| crystal | space group | case | method | remark | result |
|---|---|---|---|---|---|
| orthorhombic scandium monosilicide | Cmcm | V_ScV_Si | RPBE | the same calculation in r2SCAN missed its lab check on diffusion in compounds | effective formation energy at 300 °C and exact stoichiometry 3.11 eV |
| hexagonal gallium nitride | - | Vac_Ga, charge -2, spin 1/2, about Cs symmetry, nucleus: Ga with 4 N at 1.94 to 1.96 Å, 4.74 Å from the atom with the most spin, mean of 2 alike | PBEsol on HSE06 geometries | - | e²qQ/h for ⁶⁹Ga 3.09 MHz; Voronoi spin population of the atom 0.003 electrons |
| aqueous species Y(HPO4)(H2O)8⁺ | - | capped square antiprismatic, singlet, ligand bound by 1 phosphoryl O, protonated at phosphoryl O; ligand, in any protonation state: phosphate | B3LYP-D4/C-PCM with no outer waters | - | internuclear distance between the most positively charged H and the O bonded to it 0.970 Å; ZPE 587.6 kJ mol⁻¹; CN(Y) 9 |
| gas-phase dissociative ionization e⁻ + Rh(CO)(PMe3) → Rh(CO) + PMe3⁺ + 2 e⁻ | - | - | ωB97M-V//ωB97X-D3(BJ) | not checked against measurements | 0 K thermochemical threshold energy 9.50 eV |
| metathesis reaction SiH2I2 + AlH3 → SiH3I + AlH2I in the gas phase | - | - | ωB97X-D3(BJ) | - | length of the first reactant's silicon–iodine bond undergoing reaction 2.41 Å; Si–I Mayer bond order in the first reactant (reacting bond) 1.18; Si partial charge in the first reactant (Hirshfeld scheme) 0.24 e; r(Al-H) for the reacting bond of reactant 2 1.59 Å; Mayer bond order of the second reactant's reacting aluminum–hydrogen bond 0.95; Hirshfeld charge at the Al center of the second reactant 0.49 e |
| rhombohedral zirconium monobromide | R-3m | - | PBEsol + Boltzmann transport with electron-phonon scattering | the same calculation in r2SCAN missed its lab check on Hall coefficients for a constant mean free path; without dispersion, so weakly bound layers or chains may lie too far apart; its Fermi surface is small, so slight doping could change this greatly; it has a gap, or nearly one, in some functional, so may be no metal; so anisotropic that a polycrystal's value can lie far from the mean; numerically unsure, as it hardly conducts in one direction; may not be converged | weak-field ordinary Hall coefficient at 295 K with the magnetic field along the a axis 14.3 ×10⁻¹⁰ m³/C; ordinary weak-field Hall coefficient at 295 K with the field along the c axis (negative for electron-like carriers) 116 ×10⁻¹⁰ m³/C; ordinary Hall coefficient R_0 in the weak-field limit at 295 K, averaged over directions (negative for electron-like carriers) 48.3 ×10⁻¹⁰ m³/C |
| amorphous InZnO_x (In/Zn = 1/5) | - | In atom (with a share of the trapped electrons; neighbours O at 2.09, 2.19 and 2.22 Å; nearest metal Zn at 2.75 Å; 2.31 Å from the defect) at interstitial H (charge -1; as a hydroxyl; nearest metals In at 2.3 Å, Zn at 2.4 Å, Zn at 2.5 Å, Zn at 2.5 Å and Zn at 2.6 Å) | HSE06 on r2SCAN geometries | such values missed their lab check, which had only other elements; a learned potential made the glass; metals trap two of the electrons, and in HSE06 such forms are almost never as stable as charge +1 | indium-115 quadrupolar coupling C_Q -330 MHz; electric-field-gradient (EFG) asymmetry η 0.22 |
| amorphous Si3N4 with 4.3 NH2 and 4.3 NH per nm² | - | reaction N-H* + HfCp(NMe2)3 → N-Hf(C5H5)(NMe2)2* + HNMe2 (HfCp(NMe2)3 = (cyclopentadienyl)tris(dimethylamido)hafnium) at a full inhibitor layer of butylamine (bound by BuNH2 → C4H11N*; 1.7 per nm²), less one molecule per cell,, 1.16 nm² cell, gas at 10 Pa | transition-state theory on ωB97M-V//r2SCAN+rVV10 | not checked against measurements; a spectator ligand has slipped on or left its metal; its edge-sharing tetrahedra may be unusually reactive; one patch of a glass that a learned potential made; the slab has a lower form; with estimated vibrations | log10 of the site-normalised net rate (s⁻¹) at 150 °C, parallel reactions not considered -2.0; log10 of the site-normalised net rate (s⁻¹) at 250 °C, parallel reactions not considered -2.5; log10 of the site-normalised net rate (s⁻¹) at 350 °C, parallel reactions not considered -2.9 |
| gas-phase dissociative electron attachment e⁻ + GeMeI2 → GeMeI⁻ + I | - | - | r2SCAN-D4//ωB97X-D3(BJ) | not checked against measurements | 0 K thermochemical threshold energy 0.30 eV |
| t-phase (P42/nmc) ZrO2 with Al and Ge dopants on 6.25% and 3.12% of the cation sites and compensating vacancies on 1.56% of the O sublattice | - | zero pressure, one Zr29Al2GeO63 SQS | LDA | not checked against measurements | pseudocubic lattice parameter, shortest axis 5.019 Å; pseudocubic lattice parameter b_pc, with a_pc ≤ b_pc ≤ c_pc 5.044 Å; longest cell edge in the pseudocubic setting 5.082 Å |
| isolated slab with 5 metal-atom layers built from bulk antipolar Pbca ZrO2 in the (100) orientation | - | Miller indices referred to a 10.1 × 5.3 × 5.1 Å cell, clean surface | r2SCAN+rVV10 | the same calculation in HSE06 missed its lab check; it may have no barrier to the lower form; only metastable; the k-mesh can miss a band edge | ionisation energy from the bulk band edge (face with the higher vacuum level) 7.76 eV; bulk-referenced ionization potential on the side with the lower vacuum level 7.69 eV |
| monoclinic P21/c Hf0.5Zr0.5O2 with 3.12% cation-site Be doping and 1.56% of O sites vacant for charge compensation | - | 0% biaxial strain relative to the polar phase's (001) plane, lowest-energy orientation for this phase, one Zr16Hf15BeO63 SQS cell | r²SCAN | not checked against measurements | ε_r^S (static, mean) 18.6; out-of-plane static permittivity at fixed strain, long axis along the film normal and twofold axis in plane 15.7; mean electronic dielectric constant 4.65; minimum principal static dielectric constant (clamped, constant strain) 15.4; intermediate principal value of the clamped static dielectric tensor 20.1; maximum principal static dielectric constant, strain-clamped 20.3 |
| Cu3Au-type Cu3Pt | - | orientation-averaged, single crystal, diffuse surface scattering (p = 0) | r2SCAN + a Boltzmann size-effect model | not checked against measurements; its bulk resistivity comes from a calculation that missed its lab check | 295 K resistivity of a square nanowire, 5 nm × 5 nm cross-section 21.1 μΩ-cm; 295 K resistivity of a square nanowire, 10 nm × 10 nm cross-section 12.2 μΩ-cm; 295 K resistivity of a square nanowire, 20 nm × 20 nm cross-section 7.67 μΩ-cm; 295 K resistivity of a square nanowire, 50 nm × 50 nm cross-section 4.87 μΩ-cm |
| neutral He atom interacting with a neutral Pd atom in vacuum | - | lowest-energy electronic solution found, classical scattering integral over the repulsive part of the pair potential, energy as E_CM | scalar-relativistic MP2 | not checked against measurements | momentum transfer cross-section σ_mt at a collision energy of 100 eV 1.50 Å²; momentum transfer cross-section σ_mt at a collision energy of 300 eV 0.788 Å²; momentum transfer cross-section σ_mt at a collision energy of 1000 eV 0.336 Å²; momentum transfer cross-section σ_mt at a collision energy of 3000 eV 0.121 Å² |
| h-boron nitride | - | Fe_B | HSE06 | this method missed its lab check on levels | ZPL position for hole capture by a center of charge -1 3.68 eV; relaxation energy for hole capture in charge state -1 0.43 eV; ⟨ħω⟩ (h⁺ capture, initial q = -1) 124 meV; classical energy barrier for hole capture by multiphonon emission at charge -1 6.10 eV; luminescence peak if a centre of charge -1 captures a hole radiatively 3.25 eV; photoluminescence linewidth at 300 K for recombination of a valence-band hole with the defect in charge state -1 0.55 eV |
| SiH3Br(ads) → SiH2Br(ads) + H(ads) on TiSi(210) (Si termination, b < c < a setting) | - | - | rev-vdW-DF2 | this method missed its lab check; it probably has a faster way to split | reaction barrier measured from the adsorbed reactant 0.18 eV; transition-state energy referenced to the vapour-phase reactant -1.43 eV |
| W atom dissolved interstitially in amorphous Ta40W35Si25 | - | relaxation started from the biggest holes in the network, averaged over sites | RPBE on r2SCAN geometries | not checked against measurements; a learned potential made the glass; the glass settled further at some sites | insertion energy relative to bulk W 1.38 eV |
| ligand substitution in aqueous medium ([Ti(OH)4(H2O)2] + H⁺ + H2PO2⁻ ⇄ [Ti(H2PO2)(OH)3(H2O)2] + H2O) | - | ligand, in any protonation state: hypophosphite | r2SCAN-D4/SMD//B3LYP-D4 with 12 explicit outer waters | not checked against measurements, and ωB97M-V/SMD's mean absolute error on binding constants is 1.8 log units | log10(K_eq) at T = 25 °C 6.9 |
| substitutional Cl at the O site in a-InGaZnO with In:Ga:Zn = 2:1:1 | - | original O-site coordination: 1 Zn + 3 In at 1.94, 2.12, 2.14 and 2.19 Å, respectively | r²SCAN | a learned potential made the glass; not checked against measurements; one site in one model; includes a lasting rearrangement of the glass; in a larger cell the conduction band may take its electrons | (+1/−1) transition level below the conduction band -0.68 eV |
| hexagonal ruthenium | P63/mmc | hop of a single W impurity into an adjacent Ru vacancy, jump vector (1, 1, 0) in fractional coordinates, jump length 2.7 Å | LAK + a wind-force scattering model | the same calculation in r2SCAN missed its lab check; its sign is often wrong in transition metals | wind effective charge–resistivity product K for current along the hop direction (negative if the atom is pushed with the electrons) 160 μΩ-cm |
| gaseous RhCp(CO)(NCMe)⁻ | - | doublet, rearranged, anion of: (acetonitrile)(carbonyl)(cyclopentadienyl)rhodium | ωB97X-D3(BJ) | - | zero-point energy 3.730 eV |
| oxygen vacancy with incorporated hydrogen near the interface between amorphous SiO2 and the amorphous InGaZnO4 beneath it | - | a-SiO2 side of interface 1, d = 0.3 Å | HSE06 | one site in one model; the passivant doesn't stay bonded at the defect; its depth differs with its charge | net spin moment of the cell at charge +3 0.00 Bohr magnetons; shortest bond length of the H atom, to O, charge state +3 0.980 Å; IAO charge on the hydrogen atom (q = +3) 0.38 e |
| CH3CH(CH3)NC(CH3)NC(CH3)CH3 adsorbed on Co/Si-terminated CoSi(100) | - | - | rev-vdW-DF2 | - | adsorption-induced change in zero-point energy 0.05 eV; net Bader charge of the adsorbate -1.18 e; Δφ on adsorption at 1.56 nm² per adsorbate -0.98 eV; top harmonic vibrational frequency of the adsorbed species 3121 cm-1 |
| pristine RuAl (110) facet | - | intact adsorbed SiH3(NEt2), adsorbed at an areal density of 1.00/nm² | r2SCAN on r2SCAN+rVV10 geometries | at best metastable, as a reacted form is lower | work function of the adsorbate-covered surface 4.09 eV |